Computed values

GeSi3Ti4 [Fmmm, No. 69], neutral silicon-site vacancy (next to 2 Ge, 2 Si and 8 Ti), 32-atom simulation cell; DFT (r2SCAN); mean outward shift of the defect site's first shell of neighbours -0.015 Å; largest shift of a host atom 0.067 Å
HfO8Si2Zr [I-4m2, No. 119], neutral silicon-site vacancy (site 2 of 2), 36-atom simulation cell; DFT-PBE; mean outward shift of the defect site's first shell of neighbours 0.071 Å; largest shift of a host atom 0.097 Å
Ge7Sn [Amm2, No. 38], neutral germanium-site vacancy (site 3 of 5), 32-atom simulation cell; DFT (r2SCAN); mean outward shift of the defect site's first shell of neighbours -0.599 Å; largest shift of a host atom 2.185 Å
As2In3Sb [P3m1, No. 156], neutral indium antisite on the antimony site, 24-atom simulation cell; DFT (r2SCAN); mean outward shift of the defect site's first shell of neighbours 0.003 Å; largest shift of a host atom 0.084 Å
Cd2TeS [P-4m2], neutral S-on-Te antisite, 32-atom cell; DFT-PBEsol; mean outward shift of the defect site's first shell of neighbours -0.214 Å; largest shift of a host atom 0.215 Å
AgCoO2 [R-3m], neutral Ag vacancy, 28-atom cell; DFT-PBEsol; mean outward shift of the defect site's first shell of neighbours 0.045 Å; largest shift of a host atom 0.045 Å
Hf3O8Zr [P1, No. 1], neutral hafnium-site vacancy (site 1 of 3), 24-atom simulation cell; DFT-PBE; mean outward shift of the defect site's first shell of neighbours 0.262 Å; largest shift of a host atom 0.840 Å
wurtzite MgO [P63mc, No. 186], neutral oxygen-site vacancy, 36-atom simulation cell; DFT (r2SCAN); mean outward shift of the defect site's first shell of neighbours 0.004 Å; largest shift of a host atom 0.040 Å
Ge2SiSn [P-4m2, No. 115], neutral silicon-site vacancy, 32-atom simulation cell; DFT-PBEsol; mean outward shift of the defect site's first shell of neighbours -0.409 Å; largest shift of a host atom 0.455 Å
Pd [Fm-3m, No. 225], neutral single vacancy, 27-atom simulation cell; DFT (r2SCAN); mean outward shift of the defect site's first shell of neighbours -0.045 Å; largest shift of a host atom 0.045 Å
HfO8Ti3 [Pm, No. 6], neutral oxygen-site vacancy (site 6 of 8), 24-atom simulation cell; DFT-PBEsol; mean outward shift of the defect site's first shell of neighbours -0.135 Å; largest shift of a host atom 0.615 Å
YGa2N3 [P3m1], neutral Y vacancy, 24-atom cell; DFT (r2SCAN); mean outward shift of the defect site's first shell of neighbours -0.031 Å; largest shift of a host atom 1.619 Å
HfN2Zr [P4/nmm, No. 129], neutral zirconium antisite on the hafnium site, 32-atom simulation cell; DFT-PBEsol; mean outward shift of the defect site's first shell of neighbours 0.032 Å; largest shift of a host atom 0.038 Å
S5Se3Ta2W2 [Cm, No. 8], neutral sulfur antisite on the selenium site (site 1 of 3), 24-atom simulation cell; PBE+D3(BJ); mean outward shift of the defect site's first shell of neighbours -0.061 Å; largest shift of a host atom 0.067 Å
HfZrTi2W8 [P3m1], neutral Ti vacancy (next to 1 Hf, 3 Ti and 12 W), 36-atom cell; DFT-PBE; mean outward shift of the defect site's first shell of neighbours 0.014 Å; largest shift of a host atom 0.046 Å
In2GaAlO6 [P-6m2], neutral Al-on-In antisite, 30-atom cell; DFT-PBEsol; mean outward shift of the defect site's first shell of neighbours -0.189 Å; largest shift of a host atom 0.191 Å
MgMnS2 [Pm, No. 6], neutral sulfur-site vacancy (next to 3 Mg and 2 Mn), 32-atom simulation cell; DFT-PBE; mean outward shift of the defect site's first shell of neighbours -0.129 Å; largest shift of a host atom 0.543 Å
GeO4Si [P21, No. 4], neutral silicon-site vacancy, 24-atom simulation cell; DFT-PBEsol; mean outward shift of the defect site's first shell of neighbours -0.255 Å; largest shift of a host atom 0.638 Å
Co4GeSi3 [R3, No. 146], neutral germanium-site vacancy, 32-atom simulation cell; DFT-PBE; mean outward shift of the defect site's first shell of neighbours -0.051 Å; largest shift of a host atom 0.124 Å
Cd3S2Se [Imm2, No. 44], neutral cadmium-site vacancy (next to 2 S and 2 Se), 30-atom simulation cell; DFT (r2SCAN); mean outward shift of the defect site's first shell of neighbours -0.453 Å; largest shift of a host atom 0.906 Å
Ge3N4 [I-43d, No. 220], neutral nitrogen-site vacancy, 28-atom simulation cell; DFT-PBEsol; mean outward shift of the defect site's first shell of neighbours -0.100 Å; largest shift of a host atom 0.127 Å
Li4O4Ti [Cmcm, No. 63], neutral titanium-site vacancy, 36-atom simulation cell; DFT-PBE; mean outward shift of the defect site's first shell of neighbours 0.344 Å; largest shift of a host atom 0.410 Å
MoNbS4 [P-6m2, No. 187], neutral niobium antisite on the molybdenum site, 24-atom simulation cell, -1.2% equibiaxial strain parallel to (0001); PBE+D3(BJ); mean outward shift of the defect site's first shell of neighbours 0.032 Å; largest shift of a host atom 0.032 Å
B2LaRh3 [P6/mmm, No. 191], neutral rhodium-site vacancy, 36-atom simulation cell; DFT (r2SCAN); mean outward shift of the defect site's first shell of neighbours 0.045 Å; largest shift of a host atom 0.104 Å
vacancy-ordered double perovskite Cl6PtRb2, neutral platinum-site vacancy, 36-atom simulation cell; DFT-PBEsol; mean outward shift of the defect site's first shell of neighbours -0.077 Å; largest shift of a host atom 0.779 Å
AlAs4GaIn2 [Pmm2, No. 25], neutral aluminum antisite on the gallium site, 32-atom simulation cell; DFT-PBEsol; mean outward shift of the defect site's first shell of neighbours 0.000 Å; largest shift of a host atom 0.006 Å
Mg3O4Zn [Cmmm, No. 65], neutral magnesium-site vacancy (site 1 of 2), 32-atom simulation cell; DFT-PBE; mean outward shift of the defect site's first shell of neighbours 0.131 Å; largest shift of a host atom 0.151 Å
spinel In2O4Zn [Fd-3m, No. 227], neutral indium-site vacancy, 28-atom simulation cell; DFT-PBEsol; mean outward shift of the defect site's first shell of neighbours 0.178 Å; largest shift of a host atom 0.206 Å
Th2Cu [I4/mcm], neutral Cu-on-Th antisite, 24-atom cell; DFT (r2SCAN); mean outward shift of the defect site's first shell of neighbours -0.060 Å; largest shift of a host atom 0.200 Å
gaspéite (CNiO3), neutral nickel-site vacancy, 40-atom simulation cell; DFT-PBEsol; mean outward shift of the defect site's first shell of neighbours 0.151 Å; largest shift of a host atom 0.217 Å
GaAl5As6 [Cm], neutral Ga-on-Al antisite (site 2 of 5), 36-atom cell; DFT (r2SCAN); mean outward shift of the defect site's first shell of neighbours 0.003 Å; largest shift of a host atom 0.005 Å
ScInSi2O7 [C2], neutral Si vacancy, 33-atom cell; DFT-PBEsol; mean outward shift of the defect site's first shell of neighbours 0.361 Å; largest shift of a host atom 1.302 Å